Calculations on a 2D sheet of PdTa<sub>2</sub>S<sub>3</sub>Te<sub>2</sub>Se with MACE-MPA-0 (machine-learned potential) yield a mixing enthalpy ΔH<sub>mix</sub> with respect to PdTa<sub>2</sub>S<sub>3</sub>Se<sub>3</sub> and PdTa<sub>2</sub>S<sub>3</sub>Te<sub>3</sub> in the same 2D structure of -5.907 meV atom⁻¹.